{"formula": "MgIn2GeN4", "sg": "No. 121", "case": "interstitial Cu", "xc": "r²SCAN", "relaxation volume Ω_rel of an interstitial copper atom [Å^3]": 15.5, "change in total cell magnetisation on addition of one copper atom [μ_B]": 0.00}
{"formula": "Ca2Zr3O8", "sg": "No. 12", "case": "interstitial Cu", "xc": "r²SCAN", "relaxation volume Ω_rel of an interstitial copper atom [Å^3]": 4.9, "change in total cell magnetisation on addition of one copper atom [μ_B]": 0.00}
{"formula": "wurtzite MgTe", "sg": "P63mc", "case": "interstitial Cu", "xc": "r²SCAN+rVV10", "relaxation volume Ω_rel of an interstitial copper atom [Å^3]": 7.7}
{"formula": "Nb4O5", "sg": "P42/nmc", "case": "interstitial Cu", "xc": "r²SCAN", "relaxation volume Ω_rel of an interstitial copper atom [Å^3]": 7.7, "change in total cell magnetisation on addition of one copper atom [μ_B]": 0.00}
{"formula": "Sr4Zr4O11", "sg": "No. 6", "case": "interstitial Cu", "xc": "r²SCAN", "relaxation volume Ω_rel of an interstitial copper atom [Å^3]": 10.9, "change in total cell magnetisation on addition of one copper atom [μ_B]": 0.00}
{"formula": "Zn2TeSe", "sg": "No. 115", "case": "interstitial Cu", "xc": "r²SCAN+rVV10", "relaxation volume Ω_rel of an interstitial copper atom [Å^3]": 16.5, "change in total cell magnetisation on addition of one copper atom [μ_B]": 0.00}
{"formula": "CeMn2Ge4O12", "sg": "No. 125", "case": "interstitial Cu", "xc": "r²SCAN+U", "relaxation volume Ω_rel of an interstitial copper atom [Å^3]": 5.7, "change in total cell magnetisation on addition of one copper atom [μ_B]": 0.51}
{"formula": "MgCdO2", "sg": "No. 166", "case": "interstitial Cu", "xc": "r²SCAN", "relaxation volume Ω_rel of an interstitial copper atom [Å^3]": 23.9, "change in total cell magnetisation on addition of one copper atom [μ_B]": 0.00}
{"formula": "Cd2ZnTe2Se", "sg": "No. 36", "case": "interstitial Cu", "xc": "r²SCAN+rVV10", "relaxation volume Ω_rel of an interstitial copper atom [Å^3]": 18.7, "change in total cell magnetisation on addition of one copper atom [μ_B]": 0.00}
{"formula": "NiAsO3", "sg": "P1", "case": "interstitial Cu", "xc": "r²SCAN", "relaxation volume Ω_rel of an interstitial copper atom [Å^3]": 13.7, "change in total cell magnetisation on addition of one copper atom [μ_B]": 0.20}
{"formula": "Cd4SeS3", "sg": "No. 31", "case": "interstitial Cu", "xc": "r²SCAN+rVV10", "relaxation volume Ω_rel of an interstitial copper atom [Å^3]": 15.9, "change in total cell magnetisation on addition of one copper atom [μ_B]": 0.00}
{"formula": "Zn3N2", "sg": "No. 206", "case": "interstitial Cu", "xc": "r²SCAN", "relaxation volume Ω_rel of an interstitial copper atom [Å^3]": 15.2, "change in total cell magnetisation on addition of one copper atom [μ_B]": 0.00}
{"formula": "α-NbO2", "sg": "I41/a", "case": "interstitial Cu", "xc": "r²SCAN", "relaxation volume Ω_rel of an interstitial copper atom [Å^3]": 8.8, "change in total cell magnetisation on addition of one copper atom [μ_B]": 0.00}
{"formula": "CoNi2", "sg": "No. 71", "case": "interstitial Cu", "xc": "r²SCAN", "remark": "with one Ni atom pushed out of its site", "relaxation volume Ω_rel of an interstitial copper atom [Å^3]": 20.3}
{"formula": "c-Zr3N4", "sg": "I-43d", "case": "interstitial Cu", "xc": "r²SCAN", "relaxation volume Ω_rel of an interstitial copper atom [Å^3]": 26.0, "change in total cell magnetisation on addition of one copper atom [μ_B]": 0.00}
{"formula": "Cd5Te4Se", "sg": "No. 156", "case": "interstitial Cu", "xc": "r²SCAN+rVV10", "relaxation volume Ω_rel of an interstitial copper atom [Å^3]": 16.8, "change in total cell magnetisation on addition of one copper atom [μ_B]": 0.00}
{"formula": "Cr5N6", "sg": "No. 193", "case": "interstitial Cu", "xc": "r²SCAN", "relaxation volume Ω_rel of an interstitial copper atom [Å^3]": 8.8, "change in total cell magnetisation on addition of one copper atom [μ_B]": 1}
{"formula": "Dy2FeN3", "sg": "No. 71", "case": "interstitial Cu", "xc": "r²SCAN", "remark": "4f moments left out", "relaxation volume Ω_rel of an interstitial copper atom [Å^3]": 12.7, "change in total cell magnetisation on addition of one copper atom [μ_B]": 0.00}
{"formula": "SrBiO3", "sg": "P21/c", "case": "interstitial Cu", "xc": "r²SCAN", "relaxation volume Ω_rel of an interstitial copper atom [Å^3]": 21.7}
{"formula": "Sc4C3", "sg": "I-43d", "case": "interstitial Cu", "xc": "r²SCAN", "relaxation volume Ω_rel of an interstitial copper atom [Å^3]": 21.7, "change in total cell magnetisation on addition of one copper atom [μ_B]": 0.98}